Calculated properties

When Cd3MgS4 (P-4m2) is calculated with DFT-PBEsol, the atomic volume is 24.2 Å^3/atom.
We ran DFT-PBEsol on trigonal V2WCN2 (P3m1) and found that its ρ is 9.913 g/cm3, its nearest-neighbor distance averaged over all atoms is 2.086 Å, its a is 2.792 Å, its lattice parameter c is 8.082 Å and its mean distance d_avg of the 6 nearest atoms from the V site is 2.082 Å.